DFT results

| Formula | Space group | Functional | Minimum direct band gap (evGW0) [eV] |
|---|---|---|---|
| potassium gallium telluride KGaTe<sub>2</sub> | I-42d | evGW0 from r²SCAN | 2.69 |
| Mg2CdZnO4 | I-42m | evGW0 from r²SCAN | 3.96 |